We ran r2SCAN on La2CuIn7 [P4mm] and found that its D(E) averaged from about 0.4 eV below to about 0.4 eV above EF is 0.383 states/eV per atom.

We ran HSE06 on HfWTi2O8 [C2, monoclinic] (remark: doubtful: the cells may be in different spin or electronic states, so their differences needn't come from the stated change) and found that its D(E) averaged from about 0.4 eV below to about 0.4 eV above EF is 0.109 states/eV per atom, its spin polarization P close to the Fermi level is 99.26 % and its largest local magnetic moment (spin contribution) is 0.580 μB.

When a Te atom occupying an As lattice site (site 3 of 3) in Al5BN3As3 [P3m1, trigonal] (1 in every 12 substituted) is calculated with mBEEF, the D(E) averaged from about 0.4 eV below to about 0.4 eV above EF is 0.103 states/eV per atom.

When Sb substituting for As in Th3P4-type Np3As4 [I-43d] (1 in 16) is calculated with HSE06, the D(E) averaged from about 0.4 eV below to about 0.4 eV above EF is 0.453 states/eV per atom, the spin polarization P close to the Fermi level is 34.53 %, the net spin magnetization integrated over the cell is 37.97 μB and the largest local magnetic moment (spin contribution) is 3.307 μB.

When ZrCo6Si6 [P6/mmm, hexagonal] is calculated with r2SCAN, the D(E) averaged from about 0.4 eV below to about 0.4 eV above EF is 0.534 states/eV per atom.

We ran r2SCAN on a Si atom occupying an Al lattice site (8-fold site) in ScCu4ZnAl2 [P4/mmm, tetragonal] (1 in every 8 substituted) and found that its D(E) averaged from about 0.4 eV below to about 0.4 eV above EF is 0.362 states/eV per atom.

When Ti3TlC [Pm-3m, cubic] is calculated with rSCAN, the D(E) averaged from about 0.4 eV below to about 0.4 eV above EF is 0.746 states/eV per atom.

We ran PBEsol on Pd substituting for Pt (site 2 of 2) in Pt3Ni5 [C2/m] (1 in 9) and found that its D(E) averaged from about 0.4 eV below to about 0.4 eV above EF is 1.484 states/eV per atom, its spin polarization P close to the Fermi level is -51.33 %, its net spin magnetization integrated over the cell is 12.81 μB and its largest local magnetic moment (spin contribution) is 0.785 μB.

We ran TM on a Pt atom occupying a Cu lattice site in Ag5Cu [P-3m1, trigonal] (1 in every 4 substituted) and found that its D(E) averaged from about 0.4 eV below to about 0.4 eV above EF is 0.276 states/eV per atom.

When a Pb atom occupying an Ag lattice site in Ag2IrF6 [P-31m, trigonal] (1 in every 6 substituted) is calculated with LDA, the D(E) averaged from about 0.4 eV below to about 0.4 eV above EF is 0.680 states/eV per atom, the spin polarization P close to the Fermi level is -28.19 % and the largest local magnetic moment (spin contribution) is 0.500 μB.

When CuZn8 [I4/mmm] is calculated with HSE06, the D(E) averaged from about 0.4 eV below to about 0.4 eV above EF is 0.279 states/eV per atom.

When a neutral Pd-on-Se antisite (site 3 of 3) in Ta2PdSe6 [C2/m] (27-atom cell) is calculated with HSE06 (remark: doubtful: the average over energy may be far from the value at the Fermi level itself, and can even change the other way), the D(E) averaged from about 0.4 eV below to about 0.4 eV above EF is 0.105 states/eV per atom.

We ran r2SCAN+SOC on Y2Zn3 [Cmcm, orthorhombic] and found that its D(E) averaged from about 0.4 eV below to about 0.4 eV above EF is 0.814 states/eV per atom.

We ran N12 on a Pd atom occupying an Au lattice site in NiAu2 [I4/mmm, tetragonal] (1 in every 18 substituted) and found that its D(E) averaged from about 0.4 eV below to about 0.4 eV above EF is 1.312 states/eV per atom and its largest local magnetic moment (spin contribution) is 0.008 μB.

We ran HSE06+D3(BJ) on a neutral Se vacancy (next to 1 Mo and 2 Re) in Mo3ReS4Se4 [Pmm2, orthorhombic] (24-site supercell) (remark: doubtful: the average over energy may be far from the value at the Fermi level itself, and can even change the other way) and found that its D(E) averaged from about 0.4 eV below to about 0.4 eV above EF is 0.080 states/eV per atom.

When MnCo3Ru2 [Amm2, orthorhombic] is calculated with MS-PBEl, the D(E) averaged from about 0.4 eV below to about 0.4 eV above EF is 1.176 states/eV per atom.

We ran HSE06 on a neutral As vacancy in LaCu4AsP2 [P4/nmm] (32-atom cell) and found that its D(E) averaged from about 0.4 eV below to about 0.4 eV above EF is 0.134 states/eV per atom.

When Sr2N2I [C2/c, monoclinic] is calculated with LDA, the D(E) averaged from about 0.4 eV below to about 0.4 eV above EF is 0.419 states/eV per atom.

When Ba4ScNb3O12 [Im-3m] is calculated with r2SCAN+D3(BJ)-ATM, the D(E) averaged from about 0.4 eV below to about 0.4 eV above EF is 0.249 states/eV per atom.

We ran BEEF-vdW on a Cd atom occupying a Pd lattice site (next to 6 Ag, 4 Pd and 2 Sn) in Pd3Ag2Sn [C2/m, monoclinic] (1 in every 18 substituted) and found that its D(E) averaged from about 0.4 eV below to about 0.4 eV above EF is 0.311 states/eV per atom.

We ran PBEsol on a neutral Hf vacancy (next to 3 Co) in Hf2CoNi2Si4 [P3m1] (36-atom cell) and found that its D(E) averaged from about 0.4 eV below to about 0.4 eV above EF is 0.530 states/eV per atom.

When Pt substituting for Ru in Nb4VRu [P4/mmm] (1 in 4) is calculated with AM05, the D(E) averaged from about 0.4 eV below to about 0.4 eV above EF is 0.978 states/eV per atom.

We ran r2SCAN+rVV10 on a neutral Cu vacancy (site 4 of 4) in Au5Cu7 [C2/m] (36-atom cell) and found that its D(E) averaged from about 0.4 eV below to about 0.4 eV above EF is 0.285 states/eV per atom.

We ran r2SCAN+rVV10 on a neutral Ir vacancy in Ca2Ir3Si [R-3m] (24-atom cell) and found that its D(E) averaged from about 0.4 eV below to about 0.4 eV above EF is 0.504 states/eV per atom.